[a mean-field microkinetic model on RPBE//rev-vdW-DF2 (worse than guessing on published processes)] thermal ALD of Rh on Rh(111) using Rh(EtCp)(COD) followed by H2O2, doses: 10 Pa for 2 s then 100 Pa for 10 s, with 5 s purges, cod: 1,5-cyclooctadiene (remark: this model missed its lab check; the model has no sink for the precursor's carbon, so any that stays limits growth; no growth of Rh, with solid RhO2 favoured; that may be false, as this functional puts deposition too far uphill): net Rh growth per cycle (200 °C) = 0.00 atoms/nm², net Rh growth per cycle (300 °C) = 0.00 atoms/nm²